* TlErTe2 in R-3m: r2SCAN+rVV10 electron band mass 0.53 m_e
* KNi2Se3 in R-3m: DFT (r2SCAN) electron band mass 0.38 m_e
* SrZn(CO3)2 in R-3: DFT (r2SCAN) electron band mass 0.95 m_e
* ScSbO4 in I41md: DFT (r2SCAN) electron band mass 0.38 m_e
* Ag2SiTe3 in Cmc21: r2SCAN+rVV10 electron band mass 0.34 m_e
* AgHgRhF6 in P-31c: DFT (r2SCAN) electron band mass 0.71 m_e
* Ba2SrWO6 in R-3: DFT (r2SCAN) electron band mass 0.89 m_e
* CmZn3As3 in R-3: DFT (r2SCAN) electron band mass 0.47 m_e
* Li2NiP2S6 in P312: DFT (r2SCAN) electron band mass 17.00 m_e
* Tl3In(AsO4)2 in C2/m: DFT (r2SCAN) electron band mass 1.10 m_e
* MgZnMnO4 in Imma: r2SCAN+U electron band mass 1.30 m_e
* Rb3KAg2H6 in P-3m1: DFT (r2SCAN) electron band mass 1.40 m_e
* CrVO4 in Imma: r2SCAN+U electron band mass 1.80 m_e
* CsK2Bi in Fm-3m: r2SCAN+rVV10 electron band mass 0.14 m_e
* Ca3AlSb3 in Pnma: r2SCAN+rVV10 electron band mass 0.32 m_e
* C7H10N2O2 in P-1: r2SCAN+rVV10 electron band mass 8.30 m_e
* CsOsO4 in I41/a: DFT (r2SCAN) electron band mass 5.80 m_e
* CsTm(SeO3)Cl2 in P21/c: DFT (r2SCAN) electron band mass 5.30 m_e
* C8H9ClO2 in Pnma: r2SCAN+rVV10 electron band mass 4.50 m_e
* KFePdO4 in P2/m: r2SCAN+U electron band mass 2.20 m_e
* RaFeAtO6 in P312: r2SCAN+U electron band mass 0.74 m_e
* K2RuCl4F2 in C2/m: DFT (r2SCAN) electron band mass 45.00 m_e
* tetragonal CsAuCl3 perovskite: r2SCAN+rVV10 electron band mass 0.22 m_e
* Cs2HfO3 in Cmcm: DFT (r2SCAN) electron band mass 0.86 m_e